Calculated properties

Task: estimate the ωB97M-V without VV10//ωB97X-D3(BJ) result for gaseous ZnCl(NEtMe) (name: chloro(ethylmethylamido)zinc) (remark: not checked against measurements).
Answer: mean static electronic polarizability 12.8 Å³

Q: What does ωB97M-V without VV10//ωB97X-D3(BJ) give for gaseous NiH2 (name: nickel dihydride) (remark: not checked against measurements; a ground state's spin is unsure)?
A: The mean static electronic polarizability is 4.92 Å³.

Task: estimate the ωB97M-V without VV10//ωB97X-D3(BJ) result for gaseous TiCl3(NCO) (name: trichloro(isocyanato)titanium) (remark: not checked against measurements).
Answer: mean static electronic polarizability 15.7 Å³

Task: estimate the ωB97M-V without VV10//ωB97X-D3(BJ) result for gaseous Mo(vinyl)F5 (name: pentafluoro(vinyl)molybdenum) (remark: not checked against measurements).
Answer: mean static electronic polarizability 11.1 Å³

Q: What does ωB97M-V without VV10//ωB97X-D3(BJ) give for gaseous CoCp(CO)(NH3) (name: ammine(carbonyl)(cyclopentadienyl)cobalt) (remark: not checked against measurements; a ground state's spin is unsure)?
A: The mean static electronic polarizability is 16.5 Å³.

Q: What does ωB97M-V without VV10//ωB97X-D3(BJ) give for gaseous Y(SH) (name: (sulfanyl)yttrium) (remark: not checked against measurements)?
A: The mean static electronic polarizability is 21.2 Å³.

Q: What does ωB97M-V without VV10//ωB97X-D3(BJ) give for gaseous FSO3H (name: fluorosulfonic acid) (remark: not checked against measurements)?
A: The mean static electronic polarizability is 4.73 Å³.

Q: What does ωB97M-V without VV10//ωB97X-D3(BJ) give for gaseous In(SH) (name: (sulfanyl)indium) (remark: not checked against measurements)?
A: The mean static electronic polarizability is 10.5 Å³.

Q: What does ωB97M-V without VV10//ωB97X-D3(BJ) give for gaseous WF(NH2) (name: amidofluorotungsten) (remark: not checked against measurements; a ground state's spin is unsure)?
A: The mean static electronic polarizability is 9.56 Å³.

Task: estimate the ωB97M-V without VV10//ωB97X-D3(BJ) result for gaseous RhMeF (name: fluoro(methyl)rhodium) (remark: not checked against measurements).
Answer: mean static electronic polarizability 7.25 Å³

Task: estimate the ωB97M-V without VV10//ωB97X-D3(BJ) result for gaseous MoClI (name: chloroiodomolybdenum) (remark: not checked against measurements).
Answer: mean static electronic polarizability 14.1 Å³

Task: estimate the ωB97M-V without VV10//ωB97X-D3(BJ) result for gaseous CoCl (name: cobalt monochloride) (remark: not checked against measurements).
Answer: mean static electronic polarizability 7.02 Å³

Q: What does ωB97M-V without VV10//ωB97X-D3(BJ) give for gaseous GeCl4(NH3) (name: amminetetrachlorogermanium) (remark: not checked against measurements)?
A: The mean static electronic polarizability is 14.7 Å³.

Q: What does ωB97M-V without VV10//ωB97X-D3(BJ) give for gaseous B(NH2)3 (name: triaminoborane) (remark: not checked against measurements)?
A: The mean static electronic polarizability is 6.40 Å³.

Task: estimate the ωB97M-V without VV10//ωB97X-D3(BJ) result for gaseous Zn(NEt2) (name: (diethylamido)zinc) (remark: not checked against measurements).
Answer: mean static electronic polarizability 14.3 Å³

Q: What does ωB97M-V without VV10//ωB97X-D3(BJ) give for gaseous Ru(EtCp)Et(CO)2 (name: dicarbonyl(ethyl)(ethylcyclopentadienyl)ruthenium) (remark: not checked against measurements)?
A: The mean static electronic polarizability is 24.3 Å³.

Q: What does ωB97M-V without VV10//ωB97X-D3(BJ) give for gaseous AlH2(nPr) (name: dihydrido(propyl)aluminium) (remark: not checked against measurements)?
A: The mean static electronic polarizability is 10.1 Å³.

Q: What does ωB97M-V without VV10//ωB97X-D3(BJ) give for gaseous LaCl2(OiPr) (name: dichloro(isopropoxo)lanthanum) (remark: not checked against measurements)?
A: The mean static electronic polarizability is 17.2 Å³.

Task: estimate the ωB97M-V without VV10//ωB97X-D3(BJ) result for gaseous SiF(OMe)3 (name: fluorotrimethoxysilane) (remark: not checked against measurements).
Answer: mean static electronic polarizability 10.7 Å³

Task: estimate the ωB97M-V without VV10//ωB97X-D3(BJ) result for gaseous InCl(AsH3) (name: (arsine)chloroindium) (remark: not checked against measurements).
Answer: mean static electronic polarizability 14.4 Å³

Q: What does ωB97M-V without VV10//ωB97X-D3(BJ) give for gaseous Ga(OAc)3 (name: tris(acetato)gallium) (remark: not checked against measurements)?
A: The mean static electronic polarizability is 16.6 Å³.

Task: estimate the ωB97M-V without VV10//ωB97X-D3(BJ) result for gaseous WOCl3 (name: trichlorooxotungsten) (remark: not checked against measurements).
Answer: mean static electronic polarizability 12.7 Å³

Task: estimate the ωB97M-V without VV10//ωB97X-D3(BJ) result for gaseous Pt(CO)3(NH3) (name: amminetricarbonylplatinum) (remark: not checked against measurements).
Answer: mean static electronic polarizability 14.5 Å³

Q: What does ωB97M-V without VV10//ωB97X-D3(BJ) give for gaseous Si(NEt2)2 (name: bis(diethylamido)silicon) (remark: not checked against measurements)?
A: The mean static electronic polarizability is 22.4 Å³.